DFT results

1. HfTiN₂ (space group P4/mmm), (110) surface plane, film thickness 8.8 Å: PBE work function 2.29 eV
2. LiB2C4 (space group Amm2), (010) surface, 7.9 Å film: PBEsol work function 5.93 eV
3. VNiP (space group F-43m), (110) surface, 3.8 Å film: PBE DOS near E_F (about ±0.2 eV) 1.156 states/eV per atom, spin polarization near the Fermi level 90.50 %, largest single-site spin moment (m_max) 1.983 Bohr magnetons
4. orthorhombic GeS (space group Pnma), 2D sheet, 4 ML: r²SCAN directionally averaged hole effective mass (harmonic mean) 0.417 m_e